Compound & Space group & Theory & Remark & Bulk modulus [GPa] \\
\hline
Ni2TiMg & Fm-3m, cubic & EAM (force field) & - & 131 \\
IrTi & Cmmm, orthorhombic & HSE06 hybrid DFT & - & 252 \\
Al5As3O3 & Pmm2 & SevenNet-0 (machine-learned potential) & - & 51 \\
ScYAsTe & R3m, rhombohedral & DFT (PBEsol) & - & 77 \\
Sc3Si5 & P-62m, hexagonal & HSE06 hybrid DFT & - & 105 \\
LiSrBa & I4mm, tetragonal & HSE06 hybrid DFT & - & 10 \\
V6CuAu & Pm-3 & MACE-MPA-0 (machine-learned potential) & - & 133 \\
PtCaSi2 & P63/mmc, hexagonal & MACE-MPA-0 (machine-learned potential) & - & 73 \\
AlCuSeS & Cc, monoclinic & SevenNet-0 (machine-learned potential) & - & 68 \\
SnCuAu2 & R3m, rhombohedral & HSE06 hybrid DFT & - & 90 \\
Cd3Mg3S4Se2 & P4mm, tetragonal & PET-OMat-S (machine-learned potential) & - & 66 \\
GaRh5CoMo & Pmmm, orthorhombic & DFT (PBEsol) & - & 272 \\
Li2BeBr4 & I-42m, tetragonal & PET-OMAD-S (machine-learned potential) & - & 13 \\
TeAsI & P3m1 & rVV10 & - & 29 \\
TaMo7 & I4/mmm & EAM (force field) & - & 259 \\
AgBa2Si & R3m, rhombohedral & DFT (PBEsol) & - & 15 \\
Mn3Co2O8 & P63mc, hexagonal & DFT (PBEsol) & not the ground state & 204 \\
Sr3BaSbBr5 & Imm2, orthorhombic & DFT (PBEsol) & - & 24 \\
Au2MoTi5 & P-4m2, tetragonal & DFT (PBEsol) & - & 171 \\
Al5RhCa & P4/mmm, tetragonal & HSE06 hybrid DFT & - & 86 \\
GeGaSbSe & P3m1 & rVV10 & - & 32 \\
Si3C & P31m & PET-OMAD-S (machine-learned potential) & - & 133 \\
WBa3O6 & R-3, rhombohedral & PET-OMat-S (machine-learned potential) & - & 81 \\
RhSrSi & P4/nmm, tetragonal & HSE06 hybrid DFT & - & 42 \\